{"formula": "PbGeS2", "sg": "R3m", "xc": "r²SCAN+rVV10", "total magnetic moment per atom [μ_B/atom]": 0.00}
{"formula": "CsHgI3", "sg": "C2/m", "xc": "r²SCAN+rVV10", "total magnetic moment per atom [μ_B/atom]": 0.00}
{"formula": "Mg3CrN4", "sg": "Pmn21", "xc": "r²SCAN", "total magnetic moment per atom [μ_B/atom]": 0.00}
{"formula": "Cu2ZnSiTe3S", "sg": "Cm", "xc": "r²SCAN", "total magnetic moment per atom [μ_B/atom]": 0.00}
{"formula": "Hf6CoAl2", "sg": "P-62m", "xc": "r²SCAN", "total magnetic moment per atom [μ_B/atom]": 0.00}
{"formula": "MgRh2", "sg": "Pnma", "xc": "r²SCAN+rVV10", "total magnetic moment per atom [μ_B/atom]": 0.00}
{"formula": "LiSnP", "sg": "R-3m", "xc": "r²SCAN+rVV10", "total magnetic moment per atom [μ_B/atom]": 0.00}
{"formula": "LuBiTe3", "sg": "R3m", "xc": "HSE06+D3", "total magnetic moment per atom [μ_B/atom]": 0.00}
{"formula": "CuMg2InSe4", "sg": "Cm", "xc": "r²SCAN+rVV10", "total magnetic moment per atom [μ_B/atom]": 0.00}
{"formula": "YBi(PO4)2", "sg": "I-4m2", "xc": "HSE06", "total magnetic moment per atom [μ_B/atom]": 0.00}
{"formula": "RhBe2", "sg": "Fddd", "xc": "r²SCAN", "total magnetic moment per atom [μ_B/atom]": 0.00}
{"formula": "BaTe4O9", "sg": "C2/c", "xc": "r²SCAN", "total magnetic moment per atom [μ_B/atom]": 0.00}
{"formula": "HfBeBi", "sg": "Cmcm", "xc": "r²SCAN+rVV10", "total magnetic moment per atom [μ_B/atom]": 0.00}
{"formula": "In2SnO4", "sg": "Ama2", "xc": "r²SCAN", "total magnetic moment per atom [μ_B/atom]": 0.00}
{"formula": "CsTh3Te6", "sg": "P-31m", "xc": "r²SCAN+rVV10", "total magnetic moment per atom [μ_B/atom]": 0.00}
{"formula": "NaLi2Bi", "sg": "Fm-3m", "xc": "r²SCAN+rVV10", "total magnetic moment per atom [μ_B/atom]": 0.00}